| Formula | Functional | Remark | Result |
|---|---|---|---|
| PbZrO3/PbSnO3, pseudomorphic on SrZrO3(001) | a dielectric-dependent hybrid+SOC | - | ΔE_v (first layer relative to the second layer) 0.346 eV; calculated energy gap of the first layer 3.61 eV; calculated energy gap of the second layer 3.03 eV |
| In0.25Al0.5Ga0.25N/AlN, pseudomorphic on GaN(0001) | HSE06+SOC | this method failed a lab check: barrier for holes | ΔE_v (first layer relative to the second layer) 0.578 eV |
| AgTa0.25Nb0.75O3/PbHfO3, pseudomorphic on NdScO3(001) | a dielectric-dependent hybrid+SOC | - | ΔE_v (first layer relative to the second layer) -0.0309 eV; calculated energy gap of the first layer 2.35 eV; calculated energy gap of the second layer 3.10 eV |
| β-Al1.5In0.5O3/β-In0.25Ga1.75O3 on β-In0.25Ga1.75O3(010) | a dielectric-dependent hybrid+SOC | this method failed a lab check: barrier for holes | ΔE_v (first layer relative to the second layer) -0.168 eV |
| β-AlIn0.5Ga0.5O3/β-Al0.5In0.5GaO3, pseudomorphic on β-Al0.25In0.5Ga1.25O3(010) | a dielectric-dependent hybrid+SOC | this method failed a lab check: barrier for holes | ΔE_v (first layer relative to the second layer) -0.217 eV |
| Sr0.5Pb0.5SnO3/SrHfO3, pseudomorphic on Sr0.5Pb0.5SnO3(001) | a dielectric-dependent hybrid+SOC | - | ΔE_v (first layer relative to the second layer) 0.893 eV; calculated energy gap of the first layer 3.29 eV; calculated energy gap of the second layer 6.41 eV |
| LaInO3/La0.5Bi0.5ScO3 on LaInO3(001) | a dielectric-dependent hybrid+SOC | - | ΔE_v (first layer relative to the second layer) -0.476 eV; calculated energy gap of the first layer 4.78 eV; calculated energy gap of the second layer 3.86 eV |
| AgNbO3/PbHf0.75Ge0.25O3, pseudomorphic on AgNbO3(001) | a dielectric-dependent hybrid+SOC | - | ΔE_v (first layer relative to the second layer) -0.146 eV; calculated energy gap of the first layer 2.26 eV; calculated energy gap of the second layer 3.03 eV |